Computed values

Compound	System	Method	Remark	Shortest nonbonded distance from adsorbate Br to surface H [Å]	Largest change in Br-Si bond length on adsorption [Å]
SiBr4 on NH-terminated TiN(111), with 1 ML NH in the next-layer N sites	associative (non-dissociative) adsorption at 1.08 nm⁻²	r²SCAN+rVV10	an idealized termination	2.86	0.020